First-principles data

With GGA-PBEsol, we obtain for the (110) facet of Fe5Pt4Ni (Pmmm) (t_film = 8.6 Å) a magnetic moment per atom of 1.67 μB/atom.
Calculations on CuAg2TaSSe3 (Cm) with r²SCAN yield a ΔHf of -0.57 eV/atom.
With HSE, we obtain for Ru3PtNi3Ge4 (P3m1) a DOS near EF (about ±0.4 eV) of 0.498 states/eV per atom.
With vdW-DF-cx, we obtain for a neutral Ag vacancy in SrAg6F8 (R-3) (30-atom cell, from the pure elements) (remark: doubtful: it includes the strain energy of another functional's geometry) an energy of formation of 0.88 eV.
Calculations on BeZn8Te9 (Cm) (middle pair) with r²SCAN yield a calculated max. energy gap near EF of 2.038 eV and a calculated ε(lowest unoccupied) − ε(highest occupied) of 2.038 eV.
Calculations on a sheet of PtTeCl2 (P-1) (1 layer) with rVV10 yield a harmonic mean of the directional hole effective masses of 1.742 m₀.
Calculations on HfTiS3Se (Pm) with rev-vdW-DF2 yield a DOS near EF (about ±0.4 eV) of 0.193 states/eV per atom.
Calculations on Mg2Ga2Al3 (C2/m) with HSE yield a calculated band gap of 0.00 eV.
With LDA, we obtain for Sr2IrCoSi2 (P-4m2) a DOS near EF (about ±0.4 eV) of 0.555 states/eV per atom.
Calculations on TiMnRh2 (P4/mmm) with SevenNet-l3i5 (machine-learned potential) yield a bulk modulus B0 of 222 GPa.
Calculations on Ge2Bi3SbSe8 (Pm) with HSE03 (remark: doubtful: it includes the strain energy of another functional's geometry) yield a ΔE_mix vs. R3m GeBi2Se4 and R3m GeSb2Se4 of 0.816 meV/atom.
Calculations on a neutral F interstitial in BiSF (Pnma) (24-atom cell) with HSE06+D3(BJ) yield a calculated ε(lowest unoccupied) − ε(highest occupied) of 1.402 eV, a total spin magnetic moment of the cell of 1 μ_B and a maximum local spin moment of 0.433 μ_B.